DFT results

Li4ZnBr6 (Cc) | r2SCAN+rVV10 | electron DOS effective mass: 0.38 m_0 | effective density of states in the conduction band at 300 K: 5.8e+18 cm^-3 | energy difference between the first and second conduction bands: 0.99 eV | mh: 3.3 m_0 | mh* (DOS): 4.7 m_0 | effective DOS Nv (T = 300 K): 2.6e+20 cm^-3
C30H24Mo4N6Ni2O14 (P-1) | r2SCAN+rVV10 | electron DOS effective mass: 3.9 m_0 | effective density of states in the conduction band at 300 K: 1.9e+20 cm^-3 | energy distance to the next-lowest conduction band with the same spin orientation: 0.06 eV | energy offset to the CBM of the other spin channel: 0.02 eV | mh: 9.1 m_0 | mh* (DOS): 4.1 m_0
AlOF (Pnma) | r2SCAN meta-GGA | electron DOS effective mass: 0.46 m_0 | effective density of states in the conduction band at 300 K: 7.9e+18 cm^-3 | energy difference between the first and second conduction bands: 1.90 eV | mh: 3.3 m_0 | mh* (DOS): 6.7 m_0 | effective DOS Nv (T = 300 K): 4.3e+20 cm^-3
Ba2InAlSe5 (Cmc21) | r2SCAN+rVV10 | electron DOS effective mass: 0.35 m_0 | effective density of states in the conduction band at 300 K: 5.1e+18 cm^-3 | energy difference between the first and second conduction bands: 0.32 eV | mh: 1.4 m_0 | mh* (DOS): 1.6 m_0 | effective DOS Nv (T = 300 K): 5.1e+19 cm^-3
Cu2ZnSiS4 (Pmn2_1) | r2SCAN meta-GGA | electron DOS effective mass: 0.27 m_0 | effective density of states in the conduction band at 300 K: 3.6e+18 cm^-3 | energy difference between the first and second conduction bands: 0.35 eV | mh: 1.1 m_0 | mh* (DOS): 1.4 m_0 | effective DOS Nv (T = 300 K): 4.1e+19 cm^-3
GdVO3 (Pc) | r2SCAN+U | electron DOS effective mass: 2.2 m_0 | effective density of states in the conduction band at 300 K: 8e+19 cm^-3 | energy distance to the next-lowest conduction band with the same spin orientation: 0.60 eV | mh: 3.6 m_0 | mh* (DOS): 8.0 m_0 | effective DOS Nv (T = 300 K): 5.7e+20 cm^-3
TlMnScS3 (Cmcm) | r2SCAN meta-GGA | electron DOS effective mass: 5.6 m_0 | effective density of states in the conduction band at 300 K: 3.3e+20 cm^-3 | energy distance to the next-lowest conduction band with the same spin orientation: 0.00 eV | mh: 1.2 m_0 | mh* (DOS): 1.3 m_0 | effective DOS Nv (T = 300 K): 3.8e+19 cm^-3
Na2GeSiS4 (Pmn21) | r2SCAN meta-GGA | electron DOS effective mass: 0.82 m_0 | effective density of states in the conduction band at 300 K: 1.9e+19 cm^-3 | energy difference between the first and second conduction bands: 0.00 eV | mh: 0.67 m_0 | mh* (DOS): 2.9 m_0 | effective DOS Nv (T = 300 K): 1.3e+20 cm^-3
PbAc2I2 (R-3m) | r2SCAN+rVV10 | electron DOS effective mass: 1.6 m_0 | effective density of states in the conduction band at 300 K: 5.1e+19 cm^-3 | energy difference between the first and second conduction bands: 1.43 eV | mh: 1.6 m_0 | mh* (DOS): 3.5 m_0 | effective DOS Nv (T = 300 K): 1.6e+20 cm^-3
Sr2ErRuO6 (P21/c) | r2SCAN meta-GGA | electron DOS effective mass: 1.9 m_0 | effective density of states in the conduction band at 300 K: 6.6e+19 cm^-3 | energy distance to the next-lowest conduction band with the same spin orientation: 0.37 eV | mh: 3.4 m_0 | mh* (DOS): 4.9 m_0 | effective DOS Nv (T = 300 K): 2.7e+20 cm^-3
ZrVO4F (C2/m) | r2SCAN meta-GGA | electron DOS effective mass: 1.9 m_0 | effective density of states in the conduction band at 300 K: 6.5e+19 cm^-3 | energy difference between the first and second conduction bands: 0.26 eV | mh: 7.5 m_0 | mh* (DOS): 12 m_0 | effective DOS Nv (T = 300 K): 1.1e+21 cm^-3
BaHgS2 (Pmc2_1) | r2SCAN+rVV10 | electron DOS effective mass: 0.42 m_0 | effective density of states in the conduction band at 300 K: 6.9e+18 cm^-3 | energy difference between the first and second conduction bands: 0.48 eV | mh: 2.0 m_0 | mh* (DOS): 2.3 m_0 | effective DOS Nv (T = 300 K): 9e+19 cm^-3
TlZnSbCl6 (P312) | r2SCAN+rVV10 | electron DOS effective mass: 2.2 m_0 | effective density of states in the conduction band at 300 K: 8e+19 cm^-3 | energy difference between the first and second conduction bands: 0.15 eV | mh: 2.4 m_0 | mh* (DOS): 2.3 m_0 | effective DOS Nv (T = 300 K): 8.9e+19 cm^-3
RbMnTiSe3 (P2_1/m) | r2SCAN+rVV10 | electron DOS effective mass: 2.8 m_0 | effective density of states in the conduction band at 300 K: 1.2e+20 cm^-3 | energy distance to the next-lowest conduction band with the same spin orientation: 0.00 eV | mh: 4.8 m_0 | mh* (DOS): 8.5 m_0 | effective DOS Nv (T = 300 K): 6.2e+20 cm^-3
NaAsP2O8 (C2/m) | r2SCAN meta-GGA | electron DOS effective mass: 3.2 m_0 | effective density of states in the conduction band at 300 K: 1.5e+20 cm^-3 | energy difference between the first and second conduction bands: 3.96 eV | mh: 1.9 m_0 | mh* (DOS): 2.6 m_0 | effective DOS Nv (T = 300 K): 1.1e+20 cm^-3
Rb2PaPu2Se6 (C2/m) | r2SCAN+rVV10 | electron DOS effective mass: 12 m_0 | effective density of states in the conduction band at 300 K: 1e+21 cm^-3 | energy distance to the next-lowest conduction band with the same spin orientation: 0.00 eV | mh* (DOS): 13 m_0 | effective DOS Nv (T = 300 K): 1.1e+21 cm^-3 | energy offset ΔE to the next same-spin valence band: 0.66 eV